Calculated properties

With LAK on r2SCAN geometries, we obtain for an O atom (bonded to 2 In, 1 Ga and 1 Zn; 3.43 Å from the defect) at an O vacancy (charge +2; the missing O was bonded to 2 In and 1 Zn; nearest metals Zn at 2.0 Å, In at 2.1 Å, In at 2.3 Å, Zn at 2.7 Å and Zn at 3.1 Å) in amorphous-phase InGaZnO$_4$ (remark: such values missed their lab check; a learned potential made the glass) a nuclear quadrupole coupling constant C_Q of ¹⁷O of -3.29 MHz.